Simulation summary

Crystal; Symmetry; System; Theory; Result; experimental value
MnN; C2; -; r²SCAN; "modulus of elasticity in shear 122 GPa; Young's modulus (Y) 299 GPa"; -
hexagonal ordered Sc1.5Al0.5N; P63/mmc; -; r²SCAN+rVV10; area fraction of {0001} facets in the Wulff shape 12 %; -
K2TiO2(O2); C2/c; -; r²SCAN; "hole self-trapping energy 1.42 eV; hole polaron level depth (ε_pol − E_VBM) 2.92 eV"; -
cubic Ba2IrNbO6; Fm-3m; -; HSE06; calculated bandgap energy 3.00 eV; -
rhombohedral InAlO3; R3c; -; r²SCAN; bulk modulus 191 GPa; -
triclinic K2NaSrCaY3Mn4O16; P-1; -; r²SCAN; "modulus of elasticity in shear 75 GPa; Young's modulus (Y) 188 GPa"; -
Mo4CoIr3; Pmm2; -; r²SCAN; average volume per atom 14.3 A^3/atom; -
monoclinic LiMgNiO3; Cm; -; r²SCAN+U; ρ_calc 4.43 g/cm3; -
HfGe53; F-43m; -; r²SCANh; magnetization M 0.00 μ_B/atom; -
monoclinic Al6ON5Cl; Cc; -; r²SCAN+rVV10; "modulus of elasticity in shear 65 GPa; Young's modulus (Y) 160 GPa"; -
TlHfO(AsO4); P21/c; -; r²SCAN; heat of formation -2.23 eV per atom; -
rhombohedral PrIrH6; R-3m; -; r²SCAN; "ρ_calc 7.68 g/cm3; formation energy with respect to competing phases -78 meV atom⁻¹"; -
cubic Ag3AlO4(100) surface; P-43n; -; r²SCAN; work function Φ 6.10 eV; -
triclinic Cu3(BO3)2; P-1; -; r²SCAN+U+rVV10; calculated bandgap energy 2.04 eV; -
LiCr4Tc(CO)20(C2HNF2)3(CN)F2; P1; -; HSE06; calculated bandgap energy 3.37 eV; -
monoclinic KHf8C2N8; Pm; no spin; r²SCAN; "ρ_calc 9.95 g/cm3; cohesive energy 7.20 eV per atom; density of states at the Fermi level 0.084 per eV per atom"; -
trigonal CsCu3S2; P-3m1; -; r²SCAN+rVV10; bulk modulus 21 GPa; -
Ti7MoN8; P4/mmm; -; r²SCAN; "modulus of elasticity in shear 175 GPa; Young's modulus (Y) 439 GPa"; -
orthorhombic VRu2Ir; Cmcm; -; r²SCAN; "√⟨v_F²⟩ 3.68 10⁵ m/s; plasma frequency along the a axis 4.30 eV; b-axis plasma frequency 3.99 eV; plasma frequency ω_p along c 5.71 eV"; -
rhombohedral NaPaO3; R-3; -; r²SCAN; heat of formation -3.24 eV per atom; -
monoclinic Ce2ZrO6; P21/m; -; r²SCAN; average volume per atom 12.7 A^3/atom; -
cubic ordered Sr0.25Ca0.75O; Pm-3m; -; DD-r²SCANH with spin-orbit coupling; energy by which the lowest direct gap exceeds the band gap with the DD-r2SCANH functional 0.00 eV; -
alpha-PbSnF4; P4/nmm; -; PBEsol; "ρ_calc 6.92 g/cm3; formation energy with respect to competing phases 17 meV atom⁻¹"; density = 6.57 g/cm³ (tetragonal, X-ray density)
tetragonal Fe3CoAl4; P4/mmm; -; r²SCAN; calculated bandgap energy 0.00 eV; -